According to N12-SX, Sc2HfIr2 in P-3m1 has a calculated band gap of 0.00 eV. According to DFT-r2SCAN, Al₂GeN₄Zn in I4̄2m has a volume of 10.9 Å3/atom.